Computed values

- Pd2AsTe [P-6m2]: DFT-HSE06 formation energy -0.40 eV/atom
- LaSc6AlN8 (lanthanum scandium aluminum nitride) [C2/m]: DFT (LDA) (remark: doubtful: it includes the strain energy of another functional's geometry) formation energy -2.01 eV/atom
- intermetallic Co4RuNiAl2 [Cmmm]: r²SCAN-L (remark: doubtful: it includes the strain energy of another functional's geometry) formation energy -0.16 eV/atom
- intermetallic MgCoIrSn [F-43m]: MACE-MPA-0 (machine-learned potential) formation energy -0.21 eV/atom